## LiYI2Br2 (space group P2/m)
rev-vdW-DF2 results
LiYI4–LiYBr4 mixing energy (P2/m endmembers as reference): 3.758 meV/atom

## Br7 I1 Li2 Y2 (space group Cm)
DFT (LDA) results
remark: doubtful: it includes the strain energy of another functional's geometry
LiYI4–LiYBr4 mixing energy (P2/m endmembers as reference): 3.629 meV/atom